interstitial O near the Si(001)/HfO$_2$ interface, 0.9 Å into the amorphous HfO2 from interface 2, the lower (001) face of Si against HfO2, bonded to 1 Hf + 1 Si at charge 0, bonded to 1 Hf + 1 Si at charge -2
functional: r2SCAN meta-GGA
remark: one site in one model; one charge is only metastable; its rebonding leaves an atom further out short of a bond; the defect moves or rebonds away from this site; the same calculation in HSE06 missed its lab check
transition level above valence band of Si (0/-1): 2.96 eV

phosphorus substituting for silicon with added hydrogen close to the interface between HfSiO$_4$ and Si(001), d = 3.2 Å into Si, interface 1: upper Si(001)/HfSiO$_4$
functional: HISS
remark: one site in one model; its depth differs with its charge; the same calculation in HSE06 missed its lab check
transition level above valence band of Si (+2/0): 0.90 eV

near-interface Si vacancy in SiO$_2$/Si(111), site with 4 bonded Si neighbours, 7.8 Å into Si from interface 2
functional: HISS
remark: one site in one model; the same calculation in HSE06 missed its lab check
transition level above valence band of Si (+2/+1): 0.06 eV

a Si vacancy near the interface of Si2N2O on Si(001), 3.5 Å into the Si from interface 1, at a site bonded to 4 Si
functional: HISS
remark: one site in one model; one charge is only metastable; the same calculation in HSE06 missed its lab check
transition level above valence band of Si (-2/-3): 1.99 eV